Computed values

r2SCAN meta-GGA predicts that CaCu2GeSi in I4mm has a mean imaginary dielectric constant ε₂ due to interband transitions at wavelengths of 800 to 2500 nm of 16.
r2SCAN meta-GGA predicts that Rb2Pd3S4 in Fmmm has an electron band mass of 1.10 m_0.
r2SCAN meta-GGA gives LaMg9Al3 in C2/m a bare intraband plasma frequency ħω_p of 4.19 eV, a minimum Drude plasma frequency over polarization directions of 3.41 eV, a first (lowest) plasmon energy of 11.80 eV, a Q_LSP (−ε′/ε″) at 633 nm of 0.95, an absorptance averaged over the solar spectrum in the opaque limit of 24 % and a fraction of daylight transmitted by a 10-nm-thick film of 18 %.
r2SCAN meta-GGA predicts that SrSO4 in P21/c has an average partial charge on strontium by Bader partitioning of 1.72 e, an average partial charge on sulfur by Bader partitioning of 4.09 e and an average partial charge on oxygen by Bader partitioning of -1.45 e.
r2SCAN+rVV10 predicts that Na2AuBi in Cmcm has a band gap pressure coefficient of -112 meV/GPa, a calculated derivative of the band gap with respect to ln V of 3.13 eV, a calculated change in the smallest direct energy gap per unit volumetric strain of -0.16 eV and a bulk modulus −V(∂P/∂V) of 27.9 GPa.
r2SCAN+rVV10 predicts that Rb3NdAc2S6 in C2/m (remark: 4f levels left out) has an energy above the ground-state hull of 5 meV atom⁻¹ and a density of 4.63 g/cm^3.
r2SCAN meta-GGA gives Zr4TiN5 in I4/m an ε_1 at 633 nm of -12 and an optical dielectric constant (imaginary part, 633 nm) of 2.7.
r2SCAN meta-GGA gives ScTiW2C3 in Cm a NN W–C separation of 2.05 Å, a NN Ti–C separation of 2.12 Å and a NN Sc–C separation of 2.24 Å.
r2SCAN+rVV10 shifted to the HSE06 gap predicts that RbAg2Br2Cl in P21/m has a refractive index at 589 nm for light polarized along b of 1.93, an index of refraction at 589 nm along a principal axis tilted 36° from a of 1.96 and a n at 589 nm along the indicatrix axis 19° from the crystallographic c axis of 1.98.
r2SCAN meta-GGA gives ZnGa3Al4 in Pmna a mean imaginary dielectric constant ε₂ due to interband transitions at wavelengths of 800 to 2500 nm of 85.
r2SCAN+rVV10 predicts that Tl2SeOF4 in Cmcm has a hole eff. mass (c direction) of 0.63 m_0, a hole effective mass along a of 1.3 m_0 and a b-axis hole effective mass of 4.8 m_0.
r2SCAN+rVV10 predicts that In2SiS3 in P-1 has a mean Bader basin volume V_Bader of In of 28.2 Å3, a mean Bader basin volume V_Bader of Si of 5.7 Å3 and a mean Bader basin volume V_Bader of S of 29.4 Å3.